First-principles data

formula & space group & case & functional & remark & specific surface energy [J m-2] \\
\hline
orthorhombic AlAg$_2$Au$_5$(100) slab & Pbam, orthorhombic & slab thickness = 14.0 Å & PET-OMAD-S (machine-learned potential) & - & 1.15 \\
orthorhombic Sn$_4$Rh(110) slab & Ccce, orthorhombic & slab thickness = 11.1 Å & PET-OMAD-S (machine-learned potential) & - & 0.79 \\
cubic AlYLaMg(110) slab & F$\bar{4}$3m, cubic & slab thickness = 7.9 Å & PBEsol & - & 1.06 \\
rhombohedral CsICl$_6$(11$\bar{2}$0) slab & R$\bar{3}$m, rhombohedral & slab thickness = 5.0 Å & LDA & - & 0.11 \\
tetragonal AlFe$_5$V$_4$(110) slab & P4/mmm, tetragonal & slab thickness = 8.0 Å & PBEsol & - & 2.65 \\
monoclinic Pb$_2$SO$_4$F$_2$(001) slab & C2/c, monoclinic & slab thickness = 12.3 Å & PBEsol & - & 0.28 \\
trigonal TaZr$_2$SiC$_4$(11$\bar{2}$0) slab & P3m1, trigonal & slab thickness = 8.5 Å & PBEsol & - & 1.65 \\
ScHfCu & I4mm & (110) surface, 8.9 Å film & HSE06 & doubtful: it includes the strain energy of another functional's geometry & 1.41 \\